Formula & Space group & Case & Functional & Remark & Result \\
\hline
gas-phase ion-pair formation e⁻ + SiMe2(NEtMe) → SiMe2⁻ + NEtMe⁺ (rearranged) + e⁻ & - & - & PBE0-D3(BJ)//ωB97X-D3(BJ) & not checked against measurements & thermochemical threshold at 0 K 7.67 eV \\
diamond-cubic Ge & - & Sn at a substitutional site paired with B at a substitutional site, at the measured lattice, charge -1, atom: Sn with 1 B at 2.30 Å and 3 Ge at 2.61 Å, part of the defect & PBEsol ΔSCF on r2SCAN geometries & such values missed their lab check, which had only other elements; one k-point can split like atoms by about 0.3 eV & Sn 3d BE shift referenced to the tin-on-germanium defect with charge 0 -0.26 eV \\
reaction Si(SiH3)2(OH)-SiH3 + OH⁻ (Si-Si cleavage, aqueous, Si cluster model) & - & 3 further explicit waters, etchant at 1 mol/L, associative path & ωB97M-V/SMD//B3LYP-D4 & this method missed its lab check & electronic energy of the pre-reaction complex with respect to the separated reactants -79.1 kJ/mol; Eel(TS1) − Eel(separated reactants) for Si–O bond formation with H transfer -28.8 kJ/mol; relative electronic energy of the first intermediate (adduct, separated reactants = 0) -66.3 kJ/mol; electronic energy at the second saddle point (breaking Si···Si bond) with the separated reactants taken as zero -43.7 kJ/mol; Eel(INT2, bond cleaved, new group on the center) − Eel(separated reactants) -66.9 kJ/mol; electronic energy of the third transition state (hydrogen transfer) with respect to the separated reactants -53.6 kJ/mol \\
silicon-rich amorphous SiN:H containing 13 at.% hydrogen (modeled as Si52N56H16) & - & reaction Si-N + NH3 → Si-NH2 + H-N of one molecule with one Si-N bond, mean over 3 typical bonds & r2SCAN+rVV10 & barely checked against measurements; the glass is a bond-switching model; probably about 0.2 eV too low, to judge by coupled cluster on molecules; many such bonds gave no path; at some sites the attacked bond doesn't fully break; at some sites a higher saddle may lie on the way; at some sites it includes the molecule's move from another atom, where it may react more easily & ETS − E(lowest state of the molecule beside the bond) 2.70 eV \\
Ga2 Mg5 & Ibam & r2SCAN structure, axes c < a < b & PBEsol & - & a-axis ρ₀λ figure of merit in the constant-mean-free-path approximation 14.9 ×10⁻¹⁶ Ω m²; ρλ along the b axis at constant λ 13.6 ×10⁻¹⁶ Ω m²; ρ₀λ product along c (constant mean free path approximation) 15.1 ×10⁻¹⁶ Ω m²; ρ0λ from the directionally averaged conductivity in the constant-mean-free-path approximation 14.5 ×10⁻¹⁶ Ω m² \\
conversion of cyclo[C(CH2CH3)(SiH3)CHCHCHCH](ads) to EtCp(ads) and SiH3(ads) on δ-Ni2Si(100) terminated by nickel (cell setting b < a < c) & - & - & r2SCAN+rVV10//rev-vdW-DF2 & not checked against measurements & ΔrE for separately adsorbed species -0.77 eV \\
Si0.5Ge0.5(100) passivated with OH on the Si end and H on the Ge end of every dimer, switching sides from one dimer to the next in the row & - & C atom (in C6H18HfN3; bonded to 3 H and N; one of 6 alike) of the adsorbed product of the step O-H* + Hf(NMe2)4 → O-Hf(NMe2)3* + HNMe2, coverage 0.82 per nm² & r2SCAN+rVV10 & one random arrangement of the alloy; the product may have lower forms & shortest C–H bond length 1.09 angstrom; length of the longest carbon–hydrogen bond 1.10 angstrom; C-N bond distance 1.44 angstrom; height relative to the topmost heavy atom of the surface before adsorption 3.6 angstrom \\
cubic Sc2O3 & Ia-3 & F on O's site, charge -1, atom: O with 4 Sc at 2.02 to 2.10 Å, 4.3 Å from the defect & r2SCAN & - & ground-state Bader charge of O -1.37 e; Δq_Bader(O) relative to the pristine bulk 0.01 e \\
Si at the coincidence boundary between Mo (110) and TiN (001) & - & one solute atom per 0.84 nm², matched at 12:10 surface cells, rotated by 26.2°, TiN strained by -1.9% and -4.1% & r2SCAN & not checked against measurements; an idealized interface, with no sites tried inside the TiN; the fracture surfaces are metastable & free-surface segregation energy, solute on the TiN fracture surface, referenced to a substitutional site in bulk molybdenum (negative if bound) 1.46 eV \\
gaseous Rh(iPr-amd)⁺ & - & doublet, cation of: (N,N'-diisopropylacetamidinato)rhodium & PBE0-D3(BJ)//ωB97X-D3(BJ) & - & electronic energy of the quartet relative to the doublet 0.45 eV \\
a-GaZnO (Ga:Zn = 1:2) & - & Zn atom (bonded to 4 O at 1.92 to 2.02 Å) (the higher in coupling of 2 such), defect-free, quenched sample 1 & r2SCAN & such values missed their lab check; a learned potential made the glass & nuclear quadrupole coupling constant C_Q of ⁶⁷Zn 18.3 MHz; quadrupolar asymmetry 0.56 \\
amorphous SiN:H network in which H makes up 20% of the atoms (Si44N62H26 cell) & - & one Kr atom, at one cell's lowest site, centred 2.78 Å from the nearest atom of the undisturbed glass, closest contact Kr to H 2.79 Å, at rest & r2SCAN+rVV10 & the glass is a bond-switching model & krypton partial charge from Bader analysis 0.00 e; maximum atomic displacement of the glass 0.03 angstrom; E_strain (glass) 0.00 eV \\